First-principles data

| Compound | Space group | Case | Theory | Remark | Isotropic ¹⁷⁷Hf hyperfine coupling a [MHz] | Axial ¹⁷⁷Hf hyperfine coupling b (A∥ = a + 2b) [MHz] |
|---|---|---|---|---|---|---|
| HfO2 | Pca21 | Sr on Hf's site next to interstitial H, charge 0, spin 1/2, about C1 symmetry, nucleus: Hf with 7 O at 2.02 to 2.24 Å, 3.1 Å from the atom with the most spin | PBEsol on HSE06 geometries | this charge is never the stable one; the electron may be partly the host's own; the isotropic part lacks core polarization | -6.34 | -0.23 |